First-principles data

MnCo2Sn4 (space group R-3m, no. 166) / GGA-PBEsol / enthalpy of formation: 0.04 eV per atom